Calculated properties

## KNaSe (space group P4/nmm)
r²SCAN+D4 results
E_f: -1.29 eV per atom

## CaZnSn (space group P63mc), external pressure of 1.5 GPa
DFT (LDA) results
density of electronic states g(E) within roughly 0.2 eV on either side of the Fermi level: 0.113 states/eV per atom